Relaxed structures from a DFT study of Ca on Hf's site next to Ti on Hf's site in HfO2 (P21/c)

They can include metastable forms, forms that only their symmetry keeps from distorting, and reference structures, such as a clean host or a free molecule. Many lattices were held, and may come from another functional. Learned potentials proposed many of the starting structures, and made any amorphous part.

A supercell with the defect (1 Ca, 46 Hf, 96 O and 1 Ti atoms, charge -2), relaxed in r2SCAN:
144
Lattice="-4.2489 10.3633 -5.2169 4.2489 10.3633 5.2169 11.0918 -5.1816 -5.2374" pbc="T T T"
Ca 7.763 5.32 -8.95
O 6.065 6.573 -7.868
O 6.549 3.745 -7.692
O 6.694 9.043 -7.742
O 8.476 0.88 -7.057
O 3.331 6.033 -7.019
O 8.488 11.248 -7.042
O 8.557 6.063 -6.931
Hf 5.097 4.978 -6.768
Hf 5.097 10.123 -6.764
Hf 7.287 2.368 -6.323
Hf 2.168 7.547 -6.292
Hf 7.319 7.508 -6.344
O 9.002 -1.68 -6.035
O 3.905 3.461 -6.028
O 9.011 3.451 -6.03
O -1.205 8.609 -6.006
O 3.896 8.644 -6.029
O 9.026 8.654 -6.037
O 10.772 -3.86 -5.438
O 10.848 1.27 -5.367
O 0.627 6.407 -5.352
O 5.728 1.255 -5.343
O 5.736 6.426 -5.31
O 10.878 6.434 -5.332
O 0.626 11.596 -5.335
O 5.724 11.612 -5.35
O 10.862 11.58 -5.344
O 6.226 3.925 -5.103
O 1.054 9.053 -5.069
O 6.224 9.105 -5.129
O -2.148 12.201 -4.463
O 8.044 1.707 -4.417
O 2.942 6.909 -4.417
O 8.036 6.922 -4.394
O 2.927 12.077 -4.424
O 8.043 12.07 -4.436
Ti -0.551 7.964 -4.191
Hf 4.663 7.992 -4.15
Hf 9.766 7.984 -4.151
Hf -0.471 13.171 -4.153
Hf 9.76 13.174 -4.153
Hf 9.806 -2.412 -4.141
Hf 4.65 2.823 -4.138
Hf 9.757 2.805 -4.145
Hf 4.64 13.158 -4.146
Hf 6.878 0.208 -3.695
Hf 11.992 0.226 -3.727
Hf 1.727 5.432 -3.711
Hf 6.866 5.402 -3.705
Hf 11.986 5.405 -3.705
Hf 1.731 10.542 -3.684
Hf 6.872 10.572 -3.718
Hf 11.988 10.572 -3.722
Hf 6.866 15.765 -3.705
O 8.594 -0.89 -3.422
O 3.474 4.34 -3.444
O 8.585 4.313 -3.426
O -1.416 9.299 -3.385
O 3.499 9.507 -3.432
O 8.591 9.488 -3.426
O 3.474 14.672 -3.436
O 8.566 14.678 -3.439
O 0.165 6.611 -2.778
O 10.407 11.647 -2.758
O 5.301 1.332 -2.725
O 10.414 1.331 -2.747
O 5.302 6.53 -2.722
O 10.403 6.514 -2.734
O 0.195 11.708 -2.72
O 5.317 11.697 -2.741
O 5.285 16.884 -2.739
O 5.789 -1.334 -2.485
O 10.89 3.848 -2.506
O 0.671 3.879 -2.503
O 5.785 3.85 -2.507
O 5.805 9.03 -2.513
O 10.911 9.02 -2.516
O 0.688 14.222 -2.49
O 5.78 14.206 -2.507
O 0.843 9.126 -2.38
O 2.501 0.847 -1.799
O 7.623 0.863 -1.812
O 7.608 6.043 -1.8
O 2.484 6.068 -1.82
O 12.72 6.062 -1.827
O 7.619 11.23 -1.816
O 2.547 11.276 -1.821
O 2.5 16.403 -1.82
Hf 4.214 -0.237 -1.501
Hf -0.896 4.977 -1.525
Hf 4.217 4.98 -1.544
Hf 9.333 4.964 -1.531
Hf -0.87 10.128 -1.504
Hf 9.341 10.148 -1.541
Hf 4.231 10.156 -1.541
Hf -0.893 15.32 -1.525
Hf 4.218 15.328 -1.531
Hf 1.332 2.372 -1.066
Hf 6.433 2.364 -1.092
Hf 11.54 2.373 -1.105
Hf 1.326 7.588 -1.107
Hf 6.436 7.559 -1.094
Hf 11.563 7.561 -1.094
Hf 1.332 12.735 -1.093
Hf 6.448 12.745 -1.097
Hf 1.302 17.922 -1.1
O 3.069 3.483 -0.86
O 8.156 3.449 -0.829
O 13.197 3.502 -0.818
O 3.078 8.646 -0.806
O 8.16 8.64 -0.818
O 3.046 13.833 -0.803
O 4.865 6.443 -0.116
O 9.978 6.441 -0.128
O 4.881 11.621 -0.13
O 0.166 19.353 -0.001
O 5.374 3.931 0.093
O 10.451 3.925 0.104
O 0.246 3.951 0.103
O 0.23 9.102 0.147
O 5.382 9.112 0.096
O 10.466 9.109 0.107
O 0.257 14.269 0.118
O 5.366 14.277 0.109
O 2.07 6.925 0.802
O 7.18 6.903 0.797
O 12.288 6.91 0.794
O 2.09 12.075 0.802
O 7.192 12.083 0.802
O 2.121 17.251 0.781
Hf 3.794 7.999 1.078
Hf 8.901 7.988 1.078
Hf 3.803 13.172 1.085
Hf 6 5.392 1.516
Hf 6.012 10.58 1.514
O 2.642 4.358 1.783
O 2.612 9.495 1.805
O 7.728 9.48 1.811
O 2.612 14.668 1.802
O 4.435 6.528 2.494
O 4.456 11.698 2.466
O 4.944 9.036 2.686
Hf 3.364 10.148 3.706
